When the reaction GeH3CH3(g) → GeH2CH3* + H* (dissociative adsorption) at the two atoms of one dimer (bare Si and bare Si) on clean Si(001)-2×1 (2.36 nm² cell) is calculated with r2SCAN+rVV10 (remark: not checked against measurements), the pre-reaction adsorption energy, negative when bound is -0.63 eV and the ΔE_rxn from the separated reactants to the product is -2.49 eV.
We ran rev-vdW-DF2//r2SCAN+rVV10 on the etch step (*O)2Si(OH)2 + HF(g) → (*O)SiF(OH)2 + *OH (HF breaking the Si-O back bond; once the site has reacted with 1 H2O) on amorphous SiO2 slab terminated with OH at an areal density of 4.1 nm⁻² (at the Si that starts bonded to O at 1.61, O at 1.63, O at 1.63 and O at 1.63 Å, whose 1.63 Å bond breaks, 1.45 nm² cell) (remark: not checked against measurements; one patch of a glass that a learned potential made; one site of one small amorphous model; the surface is metastable, as it has a lower form) and found that its initial-state adsorption energy Ead (negative for binding) is -0.59 eV, its reaction energy ΔEr (product relative to isolated reactants) is -0.36 eV and its reaction energy at the most favourable site found (product relative to separated reactants) is -0.64 eV.